{"formula": "hexagonal gallium(III) nitride", "case": "Si_Ga–Be_Ga, charge 0, Cs symmetry, local vibrational mode: the 8th highest of 9, in a phonon gap", "xc": "r2SCAN meta-GGA", "remark": "its lab check passed, but had no case like this", "harmonic vibrational wavenumber [cm⁻¹]": 400, "harmonic frequency with the defect's ²⁸Si replaced by ³⁰Si [cm⁻¹]": 394}
{"formula": "bare GaAs (110) substrate", "case": "surface Ga atom (bonded to 3 As, and to O of the adsorbate; 0.3 Å below the adsorbate-free surface's top heavy atom) beside intact adsorbed AlMe2(OiPr), coverage 0.74 per nm²", "xc": "r²SCAN ΔSCF on r²SCAN+rVV10 geometries", "remark": "its lab check passed, but had no case like this; its calibration, in a metal, may not carry over", "Ga 2p3/2 binding energy (referenced to the vacuum level of the adsorbate-free surface, calibrated to one measured line) [eV]": 1121.85}
{"formula": "monoclinic ZrO2", "sg": "P21/c", "case": "Cl on O's site next to a vacancy of O, charge +2, spin 1/2, on the O site with 3 Zr at a mean 2.09 Å and the O site with 3 Zr at a mean 2.09 Å, about C1 symmetry, nucleus: Zr with 6 O at 2.05 to 2.27 Å, with the most spin", "xc": "HSE06 hybrid DFT", "remark": "hardly checked against measurements for such a metal; the orbital term is left out, and may be large; the isotropic part lacks core polarization", "anisotropic component (A∥ − A_iso)/2 of the ⁹¹Zr hyperfine tensor [MHz]": -12.7}
{"formula": "amorphous multicomponent oxide with In, Ga and Zn cations in a mole ratio of 4:1:1", "case": "O atom (bonded to 2 In, 1 Ga and 1 Zn; 3.72 Å from the defect) at an O vacancy (charge +2; the missing O was bonded to 4 In; nearest metals In at 2.0 Å, In at 2.3 Å, In at 2.5 Å, In at 2.6 Å and In at 3.1 Å)", "xc": "r2SCAN meta-GGA", "remark": "such values missed their lab check; a learned potential made the glass; includes a lasting rearrangement of the glass", "¹⁷O quadrupolar coupling constant C_Q [MHz]": -1.48, "electric-field-gradient (EFG) asymmetry η": 0.44}
{"formula": "NH3* → NH2* + H* step on the (211) facet of Rh precovered with 1.7 hfac per nm²", "case": "1.78 nm² cell, hfac: hexafluoroacetylacetonate", "xc": "optB88-vdW//rev-vdW-DF2", "remark": "the same calculation in rev-vdW-DF2 missed its lab check on clean surfaces' barriers; the layer has a lower arrangement that the search missed; the search may have missed a lower arrangement of the layer; the clean surface's cell may differ in width", "transition-state energy relative to that on the clean surface, both referenced to the gas phase [eV]": -0.16}
{"formula": "an extra Ar atom in amorphous TaN", "case": "in one cell, at the most stable site, with nearby atoms N 2.54, N 2.68, Ta 2.75, Ta 2.76, N 2.81, Ta 2.83, N 2.84, N 2.85, Ta 2.86, N 2.91, Ta 3.25, Ta 3.26, Ta 3.37, Ta 3.45, Ta 3.48 Å away, without zero-point energy", "xc": "r2SCAN meta-GGA", "remark": "not checked against measurements; a learned potential made the glass", "incorporation energy at the most stable site per atom, relative to Ar gas [eV]": 3.34}
{"formula": "wurtzite AlN with In on 12.5% of the cation sites and Y on 12.5% of the cation sites", "case": "stress-free, one quasi-random Al36In6Y6N48 cell, uniform polarization reversal through the layered hexagonal structure", "xc": "HSE06 on r²SCAN+rVV10 geometries", "calculated electronic band gap (at the transition state) [eV]": 3.1}
{"formula": "4H-carborundum", "sg": "P63mc", "case": "F_C–B_Si, 4H polytype, charge +1, spin 1/2, on the hexagonal site of Si and the quasi-cubic site of C, about C1 symmetry, nucleus: Si with 4 C at 1.89 to 1.92 Å, 3.11 Å from the atom with the most spin", "xc": "r²SCAN on HSE06 geometries", "remark": "this charge is never the stable one; the isotropic part lacks core polarization", "isotropic hyperfine constant a(²⁹Si) [MHz]": -104, "anisotropic part b of the silicon-29 hyperfine interaction (where A∥ = a + 2b) [MHz]": -0.90}